## NaNdSe2 in #166
r²SCAN+SOC results
undoped conductivity over relaxation time (900 K): 5.4e-05 ×10¹⁸ per Ω m s

## alpha-NaFeO2-type SrHfN2
r²SCAN+SOC results
remark: The undoped crystal's own electrons and holes change the coefficient by 10 μV/K or more up to 10¹⁸ per cm³ at 600 K and up to 10¹⁹ at 900 K, and the second set's often at heavier doping and lower temperature too. Those values, of which some even have their sign reversed, hang on the gap, and on giving electrons and holes the same relaxation time. r2SCAN usually makes a gap too narrow. HSE06 gives these bands a gap of 1.13 eV
undoped conductivity over relaxation time (a, 300 K): 2.2e-05 ×10¹⁸ per Ω m s
undoped conductivity over relaxation time (a, 600 K): 0.021 ×10¹⁸ per Ω m s
undoped conductivity over relaxation time (a, 900 K): 0.28 ×10¹⁸ per Ω m s
undoped conductivity over relaxation time (c, 300 K): 1.7e-05 ×10¹⁸ per Ω m s
undoped conductivity over relaxation time (c, 600 K): 0.017 ×10¹⁸ per Ω m s
undoped conductivity over relaxation time (c, 900 K): 0.24 ×10¹⁸ per Ω m s

## PdSe2 in C2/c
HSE06+SOC results
undoped conductivity over relaxation time (best conducting, 600 K): 0.056 ×10¹⁸ per Ω m s
undoped conductivity over relaxation time (best conducting, 900 K): 0.93 ×10¹⁸ per Ω m s
undoped conductivity over relaxation time (second, 600 K): 0.031 ×10¹⁸ per Ω m s
undoped conductivity over relaxation time (second, 900 K): 0.52 ×10¹⁸ per Ω m s
undoped conductivity over relaxation time (third, 600 K): 0.011 ×10¹⁸ per Ω m s
undoped conductivity over relaxation time (third, 900 K): 0.22 ×10¹⁸ per Ω m s

## 3R-MoTe2 in #160
HSE06+SOC results
undoped conductivity over relaxation time (a, 600 K): 0.00018 ×10¹⁸ per Ω m s
undoped conductivity over relaxation time (a, 900 K): 0.015 ×10¹⁸ per Ω m s
undoped conductivity over relaxation time (c, 600 K): 9.9e-05 ×10¹⁸ per Ω m s
undoped conductivity over relaxation time (c, 900 K): 0.0084 ×10¹⁸ per Ω m s

## KNdPdO3 in #12
r²SCAN+SOC results
remark: The undoped crystal's own electrons and holes change the coefficient by 10 μV/K or more up to 10¹⁸ per cm³ at 600 K and up to 10²⁰ at 900 K, and the second set's often at heavier doping and lower temperature too. Those values, of which some even have their sign reversed, hang on the gap, and on giving electrons and holes the same relaxation time. r2SCAN usually makes a gap too narrow. In the DFT code and without spin-orbit coupling, HSE06 gives these bands a gap of 2.35 eV
undoped conductivity over relaxation time (600 K): 0.0092 ×10¹⁸ per Ω m s
undoped conductivity over relaxation time (900 K): 0.23 ×10¹⁸ per Ω m s

## Ca2Bi2Se5 in P-3m1
HSE06+SOC results
undoped conductivity over relaxation time (a, 600 K): 0.0030 ×10¹⁸ per Ω m s
undoped conductivity over relaxation time (a, 900 K): 0.054 ×10¹⁸ per Ω m s
undoped conductivity over relaxation time (c, 600 K): 0.00060 ×10¹⁸ per Ω m s
undoped conductivity over relaxation time (c, 900 K): 0.0070 ×10¹⁸ per Ω m s

## CuVO4 in #74
r²SCAN+SOC results
remark: The undoped crystal's own electrons and holes change the coefficient by 10 μV/K or more up to 10¹⁹ per cm³ at 600 K and up to 10²⁰ at 900 K, and the second set's often at heavier doping and lower temperature too. Those values hang on the gap, and on giving electrons and holes the same relaxation time. r2SCAN usually makes a gap too narrow. HSE06 gives these bands a gap of 1.88 eV
undoped conductivity over relaxation time (c, 300 K): 8.8e-05 ×10¹⁸ per Ω m s
undoped conductivity over relaxation time (c, 600 K): 0.012 ×10¹⁸ per Ω m s
undoped conductivity over relaxation time (c, 900 K): 0.077 ×10¹⁸ per Ω m s

## BaP2 in #14
r²SCAN+SOC results
remark: The undoped crystal's own electrons and holes change the coefficient by 10 μV/K or more up to 10¹⁸ per cm³ at 600 K and up to 10¹⁹ at 900 K, and the second set's often at heavier doping and lower temperature too. Those values hang on the gap, and on giving electrons and holes the same relaxation time. r2SCAN usually makes a gap too narrow. HSE06 gives these bands a gap of 1.12 eV
undoped conductivity over relaxation time (best conducting, 600 K): 0.0052 ×10¹⁸ per Ω m s
undoped conductivity over relaxation time (best conducting, 900 K): 0.12 ×10¹⁸ per Ω m s
undoped conductivity over relaxation time (second, 600 K): 0.0032 ×10¹⁸ per Ω m s
undoped conductivity over relaxation time (second, 900 K): 0.073 ×10¹⁸ per Ω m s
undoped conductivity over relaxation time (third, 600 K): 0.0024 ×10¹⁸ per Ω m s
undoped conductivity over relaxation time (third, 900 K): 0.052 ×10¹⁸ per Ω m s

## ordered Hg0.5Cd0.5Te in #8
HSE06+SOC results
undoped conductivity over relaxation time (best conducting, 300 K): 0.00016 ×10¹⁸ per Ω m s
undoped conductivity over relaxation time (best conducting, 600 K): 0.036 ×10¹⁸ per Ω m s
undoped conductivity over relaxation time (best conducting, 900 K): 0.26 ×10¹⁸ per Ω m s
undoped conductivity over relaxation time (second, 300 K): 0.00015 ×10¹⁸ per Ω m s
undoped conductivity over relaxation time (second, 600 K): 0.034 ×10¹⁸ per Ω m s
undoped conductivity over relaxation time (second, 900 K): 0.25 ×10¹⁸ per Ω m s

## Ca5As4 in Cmce
HSE06+SOC results
undoped conductivity over relaxation time (a, 600 K): 0.00094 ×10¹⁸ per Ω m s
undoped conductivity over relaxation time (a, 900 K): 0.016 ×10¹⁸ per Ω m s
undoped conductivity over relaxation time (b, 600 K): 0.0074 ×10¹⁸ per Ω m s
undoped conductivity over relaxation time (b, 900 K): 0.16 ×10¹⁸ per Ω m s
undoped conductivity over relaxation time (c, 600 K): 0.0096 ×10¹⁸ per Ω m s
undoped conductivity over relaxation time (c, 900 K): 0.21 ×10¹⁸ per Ω m s

## BaNi2S4 in #11
r²SCAN+SOC results
remark: The undoped crystal's own electrons and holes change the coefficient by 10 μV/K or more up to 10¹⁸ per cm³ at 600 K and up to 10²⁰ at 900 K, and the second set's often at heavier doping and lower temperature too. Those values, of which some even have their sign reversed, hang on the gap, and on giving electrons and holes the same relaxation time. r2SCAN usually makes a gap too narrow. HSE06 gives these bands a gap of 1.95 eV
undoped conductivity over relaxation time (best conducting, 600 K): 0.0094 ×10¹⁸ per Ω m s
undoped conductivity over relaxation time (best conducting, 900 K): 0.19 ×10¹⁸ per Ω m s
undoped conductivity over relaxation time (second, 600 K): 0.0043 ×10¹⁸ per Ω m s
undoped conductivity over relaxation time (second, 900 K): 0.084 ×10¹⁸ per Ω m s
undoped conductivity over relaxation time (third, 600 K): 0.0037 ×10¹⁸ per Ω m s
undoped conductivity over relaxation time (third, 900 K): 0.077 ×10¹⁸ per Ω m s

## Ba7In2Se6F8 in C2/m
r²SCAN+SOC results
undoped conductivity over relaxation time (best conducting, 900 K): 0.00068 ×10¹⁸ per Ω m s
undoped conductivity over relaxation time (second, 900 K): 0.00013 ×10¹⁸ per Ω m s
undoped conductivity over relaxation time (third, 900 K): 2.3e-05 ×10¹⁸ per Ω m s

## 413 MAX phase AlTi4N3
r²SCAN+SOC results
remark: The undoped crystal's own electrons and holes change the coefficient by 10 μV/K or more up to 10²¹ per cm³ at 300 K, up to 10²¹ at 600 K and up to 10²¹ at 900 K, and the second set's often at heavier doping and lower temperature too. Those values, of which some even have their sign reversed, hang on the overlap, and on giving electrons and holes the same relaxation time. r2SCAN can close a real gap. HSE06 gives these bands no gap
undoped conductivity over relaxation time (300 K): 56 ×10¹⁸ per Ω m s
undoped conductivity over relaxation time (600 K): 66 ×10¹⁸ per Ω m s
undoped conductivity over relaxation time (900 K): 77 ×10¹⁸ per Ω m s

## K4ZnAs2 in #166
HSE06+SOC results
undoped conductivity over relaxation time (900 K): 0.0026 ×10¹⁸ per Ω m s

## CaIr2P2 in P3221
r²SCAN+SOC results
remark: The undoped crystal's own electrons and holes change the coefficient by 10 μV/K or more up to 10¹⁸ per cm³ at 300 K, up to 10²⁰ at 600 K and up to 10²⁰ at 900 K, and the second set's often at heavier doping and lower temperature too. Those values, of which some even have their sign reversed, hang on the gap, and on giving electrons and holes the same relaxation time. r2SCAN usually makes a gap too narrow. HSE06 gives these bands a gap of 0.57 eV
undoped conductivity over relaxation time (300 K): 0.0064 ×10¹⁸ per Ω m s
undoped conductivity over relaxation time (600 K): 0.48 ×10¹⁸ per Ω m s
undoped conductivity over relaxation time (900 K): 2.5 ×10¹⁸ per Ω m s

## Ag2HgGeO4 in #42
r²SCAN+SOC results
remark: The undoped crystal's own electrons and holes change the coefficient by 10 μV/K or more up to 10²¹ per cm³ at 300 K, up to 10²¹ at 600 K and up to 10²¹ at 900 K, and the second set's often at heavier doping and lower temperature too. Those values, of which some even have their sign reversed, hang on the overlap, and on giving electrons and holes the same relaxation time. r2SCAN can close a real gap. HSE06 gives these bands a gap of 0.81 eV
undoped conductivity over relaxation time (a, 300 K): 4.1 ×10¹⁸ per Ω m s
undoped conductivity over relaxation time (a, 600 K): 7.1 ×10¹⁸ per Ω m s
undoped conductivity over relaxation time (a, 900 K): 11 ×10¹⁸ per Ω m s
undoped conductivity over relaxation time (b, 300 K): 9.0 ×10¹⁸ per Ω m s
undoped conductivity over relaxation time (b, 600 K): 14 ×10¹⁸ per Ω m s
undoped conductivity over relaxation time (b, 900 K): 21 ×10¹⁸ per Ω m s

## SrAg2SnS4 in I222
r²SCAN+SOC results
remark: The undoped crystal's own electrons and holes change the coefficient by 10 μV/K or more up to 10¹⁸ per cm³ at 600 K and up to 10¹⁹ at 900 K, and the second set's often at heavier doping and lower temperature too. Those values hang on the gap, and on giving electrons and holes the same relaxation time. r2SCAN usually makes a gap too narrow. HSE06 gives these bands a gap of 1.11 eV
undoped conductivity over relaxation time (300 K): 1.6e-05 ×10¹⁸ per Ω m s
undoped conductivity over relaxation time (600 K): 0.011 ×10¹⁸ per Ω m s
undoped conductivity over relaxation time (900 K): 0.12 ×10¹⁸ per Ω m s

## Ba2GaGeN in #11
HSE06+SOC results
undoped conductivity over relaxation time (third, 300 K): 0.00067 ×10¹⁸ per Ω m s
undoped conductivity over relaxation time (third, 600 K): 0.065 ×10¹⁸ per Ω m s
undoped conductivity over relaxation time (third, 900 K): 0.36 ×10¹⁸ per Ω m s

## CaP3 in #2
r²SCAN+SOC results
remark: The undoped crystal's own electrons and holes change the coefficient by 10 μV/K or more up to 10¹⁹ per cm³ at 300 K, up to 10²⁰ at 600 K and up to 10²⁰ at 900 K, and the second set's often at heavier doping and lower temperature too. Those values, of which some even have their sign reversed, hang on the gap, and on giving electrons and holes the same relaxation time. r2SCAN usually makes a gap too narrow. HSE06 gives these bands a gap of 0.33 eV
undoped conductivity over relaxation time (third, 300 K): 0.38 ×10¹⁸ per Ω m s
undoped conductivity over relaxation time (third, 600 K): 1.3 ×10¹⁸ per Ω m s
undoped conductivity over relaxation time (third, 900 K): 2.8 ×10¹⁸ per Ω m s

## TlScS2 in #194
HSE06+SOC results
undoped conductivity over relaxation time (900 K): 0.0041 ×10¹⁸ per Ω m s

## ordered Ag2Te0.75Se0.25 in #1
HSE06+SOC results
undoped conductivity over relaxation time (300 K): 3.8e-05 ×10¹⁸ per Ω m s
undoped conductivity over relaxation time (600 K): 0.023 ×10¹⁸ per Ω m s
undoped conductivity over relaxation time (900 K): 0.24 ×10¹⁸ per Ω m s

## KMgSb in #129
HSE06+SOC results
undoped conductivity over relaxation time (900 K): 0.00020 ×10¹⁸ per Ω m s

## Nb2FePtSn2 in I-42d
r²SCAN+SOC results
remark: The undoped crystal's own electrons and holes change the coefficient by 10 μV/K or more up to 10¹⁸ per cm³ at 600 K and up to 10¹⁹ at 900 K, and the second set's often at heavier doping and lower temperature too. Those values, of which some even have their sign reversed, hang on the gap, and on giving electrons and holes the same relaxation time. HSE06 gives these bands a gap of 1.08 eV
undoped conductivity over relaxation time (a, 600 K): 0.022 ×10¹⁸ per Ω m s
undoped conductivity over relaxation time (a, 900 K): 0.34 ×10¹⁸ per Ω m s
undoped conductivity over relaxation time (c, 600 K): 0.017 ×10¹⁸ per Ω m s
undoped conductivity over relaxation time (c, 900 K): 0.24 ×10¹⁸ per Ω m s

## trirutile Bi2MgO6
HSE06+SOC results
undoped conductivity over relaxation time (a, 600 K): 0.00012 ×10¹⁸ per Ω m s
undoped conductivity over relaxation time (a, 900 K): 0.0075 ×10¹⁸ per Ω m s
undoped conductivity over relaxation time (c, 600 K): 0.00013 ×10¹⁸ per Ω m s
undoped conductivity over relaxation time (c, 900 K): 0.0085 ×10¹⁸ per Ω m s